ScHf3N5 (R-3m, No. 166) by r2SCAN => total magnetic moment per atom 0.00 μB/atom
Fe3Rh4 (R-3), (11-20) surface by r2SCAN => specific surface energy 2.30 J m-2
Hg2MnF6 (P-1, No. 2) by r2SCAN+U+rVV10 => average volume per atom 14.3 Å^3/atom
NiMn2O4 (Cm) by r2SCAN+U => theoretical density 5.16 g/cm^3, signed distance to the hull of all other phases (positive above) 46 meV atom⁻¹
Co2Zn3 (001) (I4/mmm, No. 139) by r2SCAN+rVV10 => work function φ 4.05 eV
TiCoB (Pnma, No. 62) by r2SCAN => modulus of rigidity 137 GPa, tensile modulus 346 GPa
CoAu2Te5 (P-1, No. 2) by r2SCAN+rVV10 => heat of formation -0.10 eV/atom
RhZn3Sb3 (Pnma) by r2SCAN+rVV10 => heat of formation -0.13 eV/atom